Relaxed structures from a DFT study of Re on B's site in Al7BN8 (Cm)

They can include metastable forms and reference structures, such as a clean host or a free molecule. Learned potentials proposed many of the starting structures, and made any amorphous part.

A periodic cell (Al42B5N48Re, charge -1, net moment 3 μB), relaxed in HSE06:
96
Lattice="9.7657 0 0.0055 4.8829 -9.1373 0.0027 -0.0177 0 -10.5579" pbc="T T T"
Al 0.003 0 -10.551
Al 5.002 -6.077 -10.532
N 12.896 -6.083 -10.524
N 8.013 -3.054 -10.528
Al 9.885 -3.061 -10.529
N 3.131 0 -10.549
Al 5.007 -0.001 -10.54
Al 7.358 -7.614 -9.68
N 10.418 -7.59 -9.681
Al 12.276 -7.588 -9.661
Al 2.476 -1.525 -9.684
N 5.535 -1.548 -9.684
Al 7.393 -1.55 -9.664
N 5.469 -7.625 -9.633
Al 2.478 -4.607 -9.625
N 10.355 -4.606 -9.612
N 5.473 -4.532 -9.615
Al 7.36 -4.53 -9.622
N 10.353 -1.513 -9.632
N 8.071 -7.253 -8.012
N 3.188 -1.886 -8.017
Al 4.904 -7.606 -7.852
Al 9.905 -7.522 -7.914
Al 5.022 -1.617 -7.918
Al 9.788 -1.532 -7.85
N 12.737 -7.504 -7.789
N 3.019 -4.799 -7.772
Al 4.926 -4.585 -7.84
Al 9.808 -4.553 -7.836
N 7.901 -4.339 -7.769
N 7.854 -1.634 -7.792
Re 2.809 -0.002 -7.159
N 5.525 -6.094 -6.986
N 10.613 -6.064 -6.983
B 12.217 -6.097 -6.991
Al 7.362 -5.963 -6.958
Al 2.479 -3.175 -6.962
N 5.73 -3.073 -6.986
B 7.334 -3.041 -6.994
N 10.408 -3.044 -6.984
N 0.639 0 -7.021
N 5.359 -0.001 -6.999
Al 7.313 -0.001 -6.965
N 12.752 -6.101 -5.383
N 7.87 -3.037 -5.387
Al 4.876 -6.095 -5.267
Al 9.759 -3.044 -5.265
N 8.006 -6.077 -5.231
Al 9.888 -6.093 -5.244
N 3.124 -3.061 -5.234
Al 5.005 -3.046 -5.247
Al 0.108 0 -5.249
Al 4.871 0 -5.165
N 7.968 -0.001 -5.239
N 3.061 0 -4.899
Al 2.497 -4.558 -4.351
N 5.499 -4.595 -4.351
N 5.469 -7.584 -4.334
N 10.409 -7.61 -4.33
Al 12.272 -7.638 -4.34
Al 7.356 -7.541 -4.271
Al 7.379 -4.579 -4.348
N 10.382 -4.543 -4.348
Al 2.473 -1.597 -4.274
N 10.352 -1.553 -4.332
N 5.526 -1.528 -4.333
Al 7.389 -1.501 -4.342
Al 4.954 -7.623 -2.556
Al 9.835 -7.589 -2.563
Al 4.957 -4.563 -2.575
Al 9.84 -4.575 -2.572
Al 4.952 -1.549 -2.567
Al 9.838 -1.515 -2.553
N 12.806 -7.752 -2.492
N 7.917 -7.42 -2.451
N 7.926 -4.672 -2.518
N 3.043 -4.466 -2.521
N 3.034 -1.717 -2.455
N 7.925 -1.386 -2.494
N 5.706 -6.082 -1.726
B 7.355 -6.078 -1.692
N 10.433 -6.079 -1.704
Al 12.271 -6.094 -1.687
B 2.473 -3.061 -1.696
N 5.55 -3.058 -1.707
N 10.589 -3.055 -1.724
Al 7.388 -3.044 -1.69
N 0.678 0 -1.713
Al 2.519 0 -1.722
N 5.709 0 -1.742
B 7.347 0 -1.716
N 7.853 -6.054 -0.154
N 2.97 -3.085 -0.159
N 7.892 -0.001 -0.132
Al 9.752 -6.092 0.004
Al 4.87 -3.046 0.001

A periodic cell (Al42B5N48Re, charge +1, net moment 3 μB), relaxed in HSE06:
96
Lattice="9.7657 0 0.0055 4.8829 -9.1373 0.0027 -0.0177 0 -10.5579" pbc="T T T"
Al 4.997 -6.075 -10.55
N 12.896 -6.091 -10.537
Al 9.885 -3.055 -10.538
N 8.016 -3.043 -10.54
N 3.118 0 -10.514
Al 5.006 -0.002 -10.547
Al 7.343 -7.571 -9.762
N 10.398 -7.584 -9.684
Al 12.264 -7.59 -9.683
Al 2.476 -1.552 -9.718
N 5.51 -1.552 -9.673
Al 7.379 -1.548 -9.678
N 5.471 -7.627 -9.642
Al 2.478 -4.622 -9.642
N 10.361 -4.598 -9.623
N 5.483 -4.54 -9.626
Al 7.365 -4.517 -9.647
N 10.365 -1.503 -9.626
N 8.016 -7.38 -8.007
Al 4.874 -7.564 -7.881
Al 9.928 -7.51 -7.921
Al 4.934 -4.586 -7.855
Al 9.822 -4.534 -7.852
N 3.14 -1.706 -7.927
Al 5.039 -1.606 -7.903
Al 9.771 -1.548 -7.865
N 12.727 -7.499 -7.803
N 3.023 -4.766 -7.789
N 7.911 -4.354 -7.791
N 7.851 -1.624 -7.799
Re 7.593 -9.076 -7.051
N 5.565 -9.11 -7.021
N 10.225 -9.121 -6.997
Al 12.19 -9.129 -6.976
N 5.528 -6.094 -6.997
N 10.6 -6.051 -6.993
B 12.214 -6.081 -6.991
Al 7.358 -5.951 -6.982
Al 2.482 -3.159 -6.961
N 5.722 -3.073 -6.994
B 7.335 -3.046 -6.993
N 10.415 -3.027 -6.989
N 12.748 -6.104 -5.401
N 7.868 -3.049 -5.405
Al 4.877 -6.099 -5.274
N 8.005 -6.109 -5.263
Al 9.759 -3.05 -5.27
N 7.954 -0.005 -5.257
Al 9.891 -6.091 -5.247
N 3.129 -3.063 -5.243
Al 5.011 -3.062 -5.246
Al 0.069 -0.006 -5.227
Al 4.942 -0.015 -5.161
N 3.054 -0.05 -5.075
N 5.484 -7.601 -4.35
Al 2.498 -4.563 -4.357
N 5.502 -4.609 -4.36
Al 7.382 -4.598 -4.363
N 10.381 -4.545 -4.357
N 10.396 -7.619 -4.333
Al 12.267 -7.636 -4.343
Al 7.362 -7.547 -4.274
Al 2.473 -1.635 -4.266
N 10.36 -1.551 -4.343
N 5.525 -1.538 -4.333
Al 7.392 -1.516 -4.346
Al 4.957 -7.629 -2.562
Al 9.85 -7.595 -2.557
Al 4.964 -4.566 -2.583
Al 9.847 -4.578 -2.579
Al 4.967 -1.555 -2.559
Al 9.838 -1.517 -2.556
N 12.809 -7.753 -2.507
N 7.93 -7.466 -2.475
N 7.929 -4.694 -2.534
N 3.046 -4.452 -2.524
N 3.046 -1.697 -2.463
N 7.928 -1.392 -2.508
N 5.717 -6.091 -1.74
B 7.353 -6.066 -1.721
N 10.441 -6.082 -1.717
Al 12.276 -6.093 -1.702
B 2.471 -3.072 -1.708
N 5.559 -3.065 -1.713
Al 7.395 -3.052 -1.706
N 10.6 -3.053 -1.729
N 0.679 -0.004 -1.714
Al 2.516 -0.011 -1.701
N 5.712 -0.005 -1.743
B 7.349 -0.005 -1.725
N 7.866 -6.043 -0.176
N 2.984 -3.088 -0.146
N 7.88 -0.003 -0.14
Al 9.767 -6.077 -0.015
Al 4.886 -3.06 -0.01
Al 0.008 -0.002 -0.004

A periodic cell (Al42B5N48Re, charge +1, net moment 1 μB), relaxed in HSE06 with forces of up to 0.20 eV/Å left:
96
Lattice="9.7657 0 0.0055 4.8829 -9.1373 0.0027 -0.0177 0 -10.5579" pbc="T T T"
Al 4.995 -6.079 -10.545
N 12.895 -6.088 -10.538
Al 9.883 -3.056 -10.54
N 8.015 -3.047 -10.54
N 3.115 -0.002 -10.511
Al 5.006 -0.001 -10.547
Al 7.337 -7.58 -9.76
N 10.4 -7.584 -9.68
Al 12.269 -7.591 -9.682
Al 2.464 -1.559 -9.728
N 5.517 -1.55 -9.68
Al 7.384 -1.548 -9.678
N 5.473 -7.629 -9.634
Al 2.477 -4.618 -9.647
N 10.362 -4.597 -9.624
N 5.48 -4.54 -9.627
Al 7.361 -4.517 -9.647
N 10.361 -1.504 -9.63
N 8.023 -7.431 -7.971
Al 4.886 -7.6 -7.862
Al 9.953 -7.522 -7.913
Al 4.936 -4.596 -7.856
Al 9.822 -4.536 -7.854
N 3.146 -1.698 -7.948
Al 5.046 -1.612 -7.913
Al 9.779 -1.531 -7.86
N 12.727 -7.5 -7.801
N 3.025 -4.763 -7.794
N 7.911 -4.372 -7.793
N 7.849 -1.636 -7.801
Re 7.687 -9.094 -7.063
N 5.582 -9.131 -7.009
N 10.237 -9.135 -6.993
N 5.528 -6.106 -6.998
N 10.6 -6.052 -6.992
B 12.216 -6.081 -6.991
Al 7.351 -5.957 -6.971
Al 2.472 -3.163 -6.975
N 5.719 -3.082 -6.996
B 7.332 -3.054 -6.995
N 10.41 -3.028 -6.992
Al 7.32 -0.002 -6.975
N 12.745 -6.095 -5.401
N 7.861 -3.051 -5.405
Al 4.87 -6.099 -5.275
N 8 -6.107 -5.258
N 3.118 -3.044 -5.255
Al 9.752 -3.047 -5.272
N 7.956 -0.005 -5.251
Al 4.961 -9.135 -5.239
Al 9.888 -6.087 -5.245
Al 5.005 -3.056 -5.249
Al 4.934 -0.004 -5.158
N 3.047 -0.019 -5.084
Al 2.495 -4.552 -4.361
N 5.496 -4.605 -4.363
Al 7.377 -4.594 -4.359
N 10.378 -4.54 -4.358
N 5.477 -7.593 -4.344
N 10.401 -7.611 -4.334
Al 12.272 -7.634 -4.345
Al 7.35 -7.541 -4.265
Al 2.459 -1.618 -4.265
N 5.521 -1.533 -4.337
Al 7.39 -1.512 -4.345
N 10.352 -1.549 -4.344
Al 4.952 -7.627 -2.56
Al 9.85 -7.592 -2.559
Al 4.962 -4.564 -2.584
Al 9.845 -4.574 -2.579
Al 4.968 -1.552 -2.564
Al 9.834 -1.513 -2.558
N 12.807 -7.752 -2.506
N 7.929 -7.463 -2.468
N 7.927 -4.692 -2.528
N 3.044 -4.449 -2.528
N 3.045 -1.688 -2.47
N 7.926 -1.39 -2.505
N 5.715 -6.088 -1.735
B 7.351 -6.066 -1.716
N 10.438 -6.078 -1.714
Al 12.274 -6.092 -1.703
B 2.469 -3.068 -1.716
N 5.556 -3.062 -1.715
Al 7.391 -3.049 -1.704
N 10.598 -3.049 -1.731
N 0.677 -0.002 -1.711
Al 2.514 -0.008 -1.702
N 5.708 -0.002 -1.743
B 7.346 -0.003 -1.726
N 7.866 -6.047 -0.163
N 2.985 -3.088 -0.155
N 7.88 -0.003 -0.142
Al 9.769 -6.078 -0.012
Al 4.886 -3.057 -0.012
Al 0.005 0 -0.002

A periodic cell (Al42B5N48Re, charge +4), relaxed in DD-RSH-CAM with forces of up to 0.23 eV/Å left:
96
Lattice="9.7657 0 0.0055 4.8829 -9.1373 0.0027 -0.0177 0 -10.5579" pbc="T T T"
Al 5.006 -0.001 -10.554
N 12.898 -6.098 -10.539
N 8.015 -3.04 -10.541
N 3.119 -0.001 -10.531
Al 7.333 -7.593 -9.823
Al 2.45 -1.546 -9.826
N 10.365 -7.585 -9.661
Al 12.242 -7.59 -9.709
Al 2.478 -4.629 -9.66
Al 7.361 -4.51 -9.657
N 5.481 -1.554 -9.664
Al 7.359 -1.548 -9.712
N 5.485 -7.636 -9.638
N 10.368 -4.594 -9.625
N 5.486 -4.545 -9.628
N 10.368 -1.503 -9.635
N 7.964 -7.622 -7.865
Al 10.045 -7.561 -7.885
Al 4.826 -7.476 -7.94
Al 4.948 -4.582 -7.869
Al 9.831 -4.557 -7.866
Al 9.709 -1.664 -7.938
Al 5.161 -1.577 -7.888
N 3.081 -1.517 -7.868
N 12.729 -7.498 -7.81
N 3.038 -4.748 -7.801
N 7.92 -4.392 -7.797
N 7.845 -1.64 -7.813
N 5.538 -6.106 -6.997
N 10.593 -6.055 -6.987
B 12.215 -6.074 -6.971
N 5.71 -3.082 -6.99
B 7.333 -3.063 -6.973
N 10.422 -3.033 -6.995
N 0.757 -0.003 -7.019
Re 2.556 -0.001 -7.01
N 5.46 0 -6.988
Al 7.367 0 -6.977
Al 7.348 -5.922 -6.932
Al 2.465 -3.216 -6.935
N 12.746 -6.095 -5.408
N 7.863 -3.043 -5.411
Al 4.869 -6.087 -5.269
N 8.011 -6.09 -5.252
Al 9.752 -3.052 -5.267
N 3.128 -3.049 -5.255
N 3.032 -0.001 -5.264
Al 9.896 -6.074 -5.235
Al 5.013 -3.064 -5.238
Al 5.05 -0.001 -5.193
N 7.961 -0.001 -5.248
Al 0.021 -0.001 -5.109
N 5.502 -7.594 -4.351
N 5.5 -4.606 -4.36
N 10.383 -4.532 -4.357
N 10.381 -7.613 -4.337
Al 12.259 -7.62 -4.336
Al 2.495 -4.562 -4.345
Al 7.378 -4.576 -4.343
N 5.499 -1.525 -4.339
Al 7.376 -1.518 -4.338
N 10.384 -1.545 -4.347
Al 7.349 -7.448 -4.225
Al 2.466 -1.69 -4.228
Al 4.965 -4.557 -2.578
Al 9.848 -4.582 -2.575
Al 4.978 -1.545 -2.551
N 12.81 -7.744 -2.517
Al 4.95 -7.619 -2.545
Al 9.861 -7.594 -2.548
N 7.941 -7.473 -2.473
N 7.929 -4.699 -2.521
N 3.046 -4.439 -2.524
N 3.057 -1.666 -2.476
Al 9.833 -1.52 -2.542
N 7.928 -1.395 -2.519
N 5.723 -6.087 -1.738
B 7.345 -6.05 -1.716
N 10.443 -6.081 -1.712
Al 12.275 -6.087 -1.704
B 2.462 -3.088 -1.719
N 5.56 -3.057 -1.715
Al 7.392 -3.051 -1.706
N 10.606 -3.051 -1.735
N 0.675 0 -1.715
Al 2.509 -0.001 -1.719
N 5.717 0 -1.74
B 7.343 0 -1.735
N 7.874 -6.048 -0.141
N 2.991 -3.091 -0.144
N 7.869 -0.001 -0.141
Al 5.013 -6.068 -0.001
Al 9.773 -6.07 -0.015
Al 4.891 -3.069 -0.018
Al 9.895 -3.072 0.002
Al 9.753 -0.001 -0.013

A periodic cell (Al42B5N48Re, charge +3, net moment 1 μB), relaxed in DD-RSH-CAM with forces of up to 0.28 eV/Å left:
96
Lattice="9.7657 0 0.0055 4.8829 -9.1373 0.0027 -0.0177 0 -10.5579" pbc="T T T"
Al 4.994 -6.075 -10.551
N 12.896 -6.097 -10.54
Al 9.879 -3.063 -10.548
N 8.014 -3.042 -10.543
N 3.117 -0.002 -10.528
Al 5.005 -0.001 -10.55
Al 7.334 -7.594 -9.794
Al 2.455 -1.547 -9.786
N 10.375 -7.585 -9.665
Al 12.25 -7.59 -9.696
Al 2.479 -4.626 -9.659
Al 7.363 -4.512 -9.657
N 5.494 -1.553 -9.668
Al 7.368 -1.549 -9.698
N 5.477 -7.636 -9.634
N 10.368 -4.594 -9.627
N 5.486 -4.544 -9.63
N 10.363 -1.502 -9.631
N 7.99 -7.588 -7.92
Al 9.992 -7.551 -7.892
Al 4.855 -7.523 -7.904
Al 4.95 -4.59 -7.867
Al 9.834 -4.547 -7.864
Al 5.107 -1.585 -7.895
Al 9.741 -1.611 -7.901
N 3.119 -1.548 -7.909
N 12.736 -7.5 -7.806
N 3.038 -4.746 -7.801
N 7.922 -4.392 -7.799
N 7.854 -1.636 -7.808
Re 7.49 -9.128 -6.983
N 10.307 -9.135 -6.983
N 5.544 -6.105 -6.998
N 10.597 -6.057 -6.992
B 12.215 -6.076 -6.979
Al 7.361 -5.949 -6.956
Al 2.478 -3.184 -6.96
N 5.715 -3.08 -6.995
B 7.333 -3.059 -6.981
N 10.426 -3.031 -6.995
N 0.731 0.001 -7.014
Al 7.347 0 -6.979
N 12.748 -6.095 -5.408
N 7.864 -3.045 -5.41
Al 4.874 -6.089 -5.274
N 8.011 -6.096 -5.259
Al 9.756 -3.05 -5.271
N 3.127 -3.046 -5.261
N 7.957 -0.001 -5.25
Al 9.897 -6.077 -5.241
Al 5.013 -3.062 -5.245
Al 0.034 0 -5.157
N 3.007 -0.011 -5.194
Al 5.021 -0.001 -5.184
Al 2.496 -4.558 -4.355
N 5.5 -4.605 -4.361
Al 7.379 -4.583 -4.353
N 10.382 -4.534 -4.358
N 5.494 -7.594 -4.349
N 10.383 -7.613 -4.335
Al 12.262 -7.623 -4.34
N 5.5 -1.526 -4.338
Al 7.379 -1.516 -4.342
N 10.372 -1.544 -4.347
Al 7.35 -7.47 -4.236
Al 2.463 -1.675 -4.238
Al 4.95 -7.622 -2.551
Al 4.965 -4.56 -2.579
Al 9.848 -4.579 -2.576
Al 4.974 -1.547 -2.552
N 12.808 -7.744 -2.516
Al 9.857 -7.593 -2.549
N 7.937 -7.472 -2.474
N 7.928 -4.698 -2.526
N 3.045 -4.441 -2.527
N 3.053 -1.67 -2.476
Al 9.832 -1.517 -2.547
N 7.925 -1.395 -2.518
N 5.72 -6.089 -1.736
B 7.346 -6.057 -1.714
N 10.441 -6.08 -1.713
Al 12.274 -6.087 -1.703
B 2.463 -3.082 -1.716
N 5.558 -3.058 -1.716
Al 7.391 -3.051 -1.706
N 10.603 -3.05 -1.733
N 0.674 -0.001 -1.716
Al 2.507 -0.003 -1.709
N 5.714 -0.001 -1.74
B 7.343 -0.001 -1.73
N 7.872 -6.052 -0.146
N 2.99 -3.087 -0.146
N 7.872 -0.001 -0.14
Al 9.773 -6.073 -0.014
Al 4.891 -3.065 -0.016
Al 9.758 -0.001 -0.008

A periodic cell (Al42B5N48Re, charge +2, net moment 2 μB), relaxed in DD-RSH-CAM:
96
Lattice="9.7657 0 0.0055 4.8829 -9.1373 0.0027 -0.0177 0 -10.5579" pbc="T T T"
Al 4.996 -6.079 -10.547
N 12.896 -6.095 -10.539
Al 9.879 -3.06 -10.544
N 8.013 -3.044 -10.542
N 3.117 -0.001 -10.519
Al 5.007 -0.001 -10.548
Al 7.343 -7.586 -9.765
Al 2.46 -1.553 -9.767
N 10.387 -7.585 -9.671
Al 12.258 -7.589 -9.686
Al 2.479 -4.625 -9.655
Al 7.362 -4.514 -9.652
N 5.503 -1.554 -9.674
Al 7.374 -1.55 -9.689
N 5.479 -7.634 -9.634
N 10.367 -4.595 -9.627
N 5.484 -4.543 -9.629
N 10.362 -1.505 -9.632
Al 4.876 -7.565 -7.883
N 8.004 -7.51 -7.929
Al 9.958 -7.539 -7.902
Al 4.944 -4.597 -7.863
Al 9.827 -4.543 -7.86
N 3.121 -1.627 -7.931
Al 5.075 -1.599 -7.905
Al 9.758 -1.574 -7.881
N 12.737 -7.504 -7.802
N 3.032 -4.753 -7.8
N 7.915 -4.386 -7.796
N 7.852 -1.634 -7.805
N 5.534 -6.106 -6.997
N 10.597 -6.058 -6.993
B 12.215 -6.082 -6.985
Al 7.357 -5.962 -6.964
Al 2.474 -3.176 -6.968
N 5.714 -3.081 -6.997
B 7.332 -3.055 -6.987
N 10.417 -3.033 -6.995
N 0.702 -0.002 -7.01
Re 2.681 0 -7.022
N 5.379 0 -6.992
Al 7.327 0 -6.976
N 12.748 -6.093 -5.404
N 7.865 -3.045 -5.408
Al 4.875 -6.092 -5.274
N 8.006 -6.098 -5.256
N 3.123 -3.04 -5.259
Al 9.757 -3.046 -5.271
N 7.955 -0.001 -5.252
Al 9.893 -6.081 -5.243
Al 5.01 -3.058 -5.246
Al 0.054 -0.001 -5.203
Al 4.978 -0.001 -5.169
N 3.047 -0.001 -5.145
Al 2.495 -4.55 -4.36
N 5.498 -4.602 -4.361
Al 7.378 -4.588 -4.358
N 10.381 -4.536 -4.358
N 5.484 -7.595 -4.347
N 10.393 -7.61 -4.332
Al 12.265 -7.628 -4.343
Al 7.35 -7.504 -4.254
Al 2.467 -1.634 -4.257
N 5.511 -1.529 -4.335
Al 7.383 -1.511 -4.345
N 10.366 -1.544 -4.345
Al 4.952 -7.625 -2.557
Al 9.856 -7.59 -2.553
Al 4.964 -4.562 -2.581
Al 9.847 -4.577 -2.579
Al 4.973 -1.548 -2.556
Al 9.835 -1.513 -2.554
N 12.808 -7.745 -2.511
N 7.934 -7.466 -2.473
N 7.928 -4.694 -2.527
N 3.045 -4.444 -2.53
N 3.05 -1.672 -2.476
N 7.926 -1.393 -2.514
N 5.718 -6.089 -1.735
B 7.349 -6.064 -1.714
N 10.441 -6.078 -1.714
Al 12.275 -6.088 -1.703
B 2.466 -3.075 -1.717
N 5.558 -3.06 -1.717
Al 7.392 -3.05 -1.706
N 10.601 -3.049 -1.732
N 0.676 0 -1.714
Al 2.51 -0.001 -1.703
N 5.713 0 -1.741
B 7.346 -0.001 -1.727
N 2.99 -3.088 -0.151
N 7.872 -6.051 -0.148
N 7.877 -0.001 -0.137
Al 9.774 -6.075 -0.013
Al 4.891 -3.064 -0.016
Al 0.002 -0.001 -0.009

A periodic cell (Al42B5N48Re, charge -1, net moment 1 μB), relaxed in DD-RSH-CAM:
96
Lattice="9.7657 0 0.0055 4.8829 -9.1373 0.0027 -0.0177 0 -10.5579" pbc="T T T"
Al 4.883 -9.136 -10.554
Al 4.996 -6.082 -10.535
N 12.891 -6.088 -10.536
N 8.007 -3.052 -10.54
Al 9.875 -3.062 -10.538
N 3.117 -0.002 -10.529
Al 5.003 0.001 -10.538
Al 7.355 -7.592 -9.692
N 10.41 -7.591 -9.677
Al 12.268 -7.588 -9.661
Al 2.462 -1.562 -9.733
N 5.535 -1.548 -9.693
Al 7.389 -1.55 -9.67
N 5.472 -7.629 -9.636
Al 2.477 -4.612 -9.642
N 10.357 -4.602 -9.623
N 5.472 -4.537 -9.626
Al 7.356 -4.524 -9.634
N 10.35 -1.515 -9.643
N 3.181 -1.876 -8.078
N 8.054 -7.311 -8.016
Al 9.876 -7.547 -7.904
Al 5.007 -1.613 -7.925
Al 9.798 -1.534 -7.851
Al 4.923 -7.621 -7.844
N 12.75 -7.507 -7.798
N 3.022 -4.796 -7.79
Al 4.933 -4.593 -7.849
Al 9.808 -4.561 -7.846
N 7.899 -4.36 -7.783
N 7.863 -1.643 -7.806
Re 2.889 -0.07 -7.06
N 5.529 -6.097 -6.993
N 10.608 -6.075 -6.996
B 12.217 -6.103 -7.006
Al 7.367 -5.995 -6.976
Al 2.476 -3.175 -7.003
N 5.726 -3.074 -7
N 10.409 -3.053 -6.995
B 7.332 -3.045 -7.01
N 0.639 -0.017 -7.012
N 5.397 -0.014 -7.004
Al 7.323 -0.008 -6.973
N 12.755 -6.093 -5.392
N 7.872 -3.033 -5.395
Al 4.982 -9.133 -5.256
Al 4.877 -6.09 -5.277
Al 9.887 -6.091 -5.255
N 3.113 -3.033 -5.264
Al 5.001 -3.034 -5.262
Al 9.761 -3.04 -5.276
Al 9.765 -9.128 -5.177
N 12.847 -9.135 -5.239
N 8.004 -6.075 -5.241
N 7.945 -9.11 -4.913
Al 12.269 -7.632 -4.351
N 5.493 -4.584 -4.364
Al 7.376 -4.574 -4.366
Al 2.494 -4.544 -4.376
N 10.381 -4.541 -4.36
Al 7.382 -1.496 -4.352
N 5.466 -7.578 -4.338
N 10.409 -7.603 -4.335
Al 7.351 -7.525 -4.268
Al 2.468 -1.582 -4.271
N 5.52 -1.521 -4.339
N 10.352 -1.548 -4.338
Al 4.95 -7.621 -2.563
Al 9.839 -7.584 -2.57
Al 4.958 -4.56 -2.587
Al 9.839 -4.573 -2.585
Al 4.958 -1.544 -2.572
Al 9.834 -1.51 -2.562
N 12.803 -7.746 -2.501
N 7.917 -7.421 -2.452
N 7.924 -4.669 -2.532
N 3.042 -4.46 -2.543
N 3.037 -1.697 -2.464
N 7.922 -1.385 -2.503
N 5.557 -9.134 -1.716
Al 7.395 -9.128 -1.706
N 10.586 -9.132 -1.74
B 12.228 -9.133 -1.716
N 5.703 -6.08 -1.73
B 7.354 -6.076 -1.696
N 10.433 -6.074 -1.712
Al 12.269 -6.089 -1.699
B 2.471 -3.063 -1.713
N 5.549 -3.056 -1.718
N 10.585 -3.052 -1.733
Al 7.384 -3.042 -1.701
N 7.859 -6.048 -0.158
N 2.976 -3.096 -0.187
N 12.775 -9.135 -0.133
Al 9.761 -6.092 -0.002
Al 4.877 -3.047 -0.007

A periodic cell (Al42B5N48Re, charge -2, net moment 2 μB), relaxed in DD-RSH-CAM:
96
Lattice="9.7657 0 0.0055 4.8829 -9.1373 0.0027 -0.0177 0 -10.5579" pbc="T T T"
Al 4.849 -3.037 -10.554
Al 4.995 -6.077 -10.535
N 12.888 -6.082 -10.53
N 8.006 -3.055 -10.534
Al 9.878 -3.061 -10.533
Al 5.002 -0.001 -10.536
Al 7.358 -7.604 -9.696
N 10.421 -7.594 -9.684
Al 12.272 -7.587 -9.656
Al 7.39 -1.55 -9.659
Al 2.474 -1.536 -9.702
N 5.539 -1.543 -9.687
N 5.469 -7.625 -9.645
Al 2.475 -4.6 -9.627
N 10.352 -4.604 -9.62
N 5.468 -4.533 -9.623
Al 7.357 -4.536 -9.626
N 10.352 -1.513 -9.644
N 8.079 -7.181 -8.091
N 3.198 -1.971 -8.104
Al 9.861 -7.546 -7.91
Al 4.977 -1.594 -7.913
Al 4.932 -7.614 -7.847
N 12.759 -7.503 -7.8
N 3.013 -4.809 -7.776
Al 4.919 -4.571 -7.845
Al 9.803 -4.568 -7.842
N 7.895 -4.332 -7.775
N 7.877 -1.636 -7.802
Al 9.816 -1.525 -7.845
Re 2.931 -0.008 -7.095
N 5.525 -6.081 -6.993
N 10.612 -6.08 -6.993
B 12.218 -6.108 -7.01
Al 7.363 -5.973 -6.982
Al 2.479 -3.167 -6.985
N 5.731 -3.058 -6.997
N 10.408 -3.058 -6.991
B 7.334 -3.03 -7.012
N 0.633 -0.001 -7.018
N 5.431 0 -7.009
Al 7.332 -0.001 -6.973
N 12.756 -6.106 -5.383
N 7.874 -3.031 -5.388
Al 4.876 -6.093 -5.278
Al 9.884 -6.105 -5.26
Al 5 -3.033 -5.264
Al 9.76 -3.046 -5.276
Al 0.116 0 -5.265
N 8.001 -6.069 -5.243
N 3.118 -3.069 -5.246
Al 4.854 -0.001 -5.199
N 7.974 -0.001 -5.237
N 7.948 -9.136 -4.829
Al 12.265 -7.642 -4.351
Al 2.491 -4.565 -4.368
N 5.493 -4.586 -4.361
Al 7.373 -4.572 -4.365
N 10.376 -4.552 -4.358
Al 7.382 -1.497 -4.353
N 5.467 -7.579 -4.339
N 10.406 -7.613 -4.337
Al 7.354 -7.534 -4.281
Al 2.472 -1.602 -4.285
N 10.35 -1.558 -4.338
N 5.524 -1.525 -4.34
Al 4.949 -7.622 -2.567
Al 9.83 -7.59 -2.575
Al 4.953 -4.559 -2.585
Al 9.835 -4.578 -2.583
Al 4.947 -1.548 -2.579
Al 9.834 -1.517 -2.564
N 12.802 -7.75 -2.497
N 7.91 -7.411 -2.46
N 7.921 -4.66 -2.536
N 3.039 -4.476 -2.538
N 3.027 -1.726 -2.464
N 7.921 -1.387 -2.5
N 5.696 -6.08 -1.733
B 7.353 -6.077 -1.7
N 10.427 -6.081 -1.709
Al 12.264 -6.095 -1.691
B 2.471 -3.064 -1.704
N 5.544 -3.056 -1.712
N 10.578 -3.059 -1.731
Al 7.38 -3.042 -1.695
N 0.673 0 -1.725
Al 2.514 0 -1.737
N 5.701 0 -1.745
B 7.343 0 -1.716
N 7.851 -6.046 -0.18
N 2.968 -3.093 -0.187
N 7.896 0 -0.135
Al 9.75 -6.1 0.006
Al 0.022 0 0
N 3.14 -0.001 -0.007
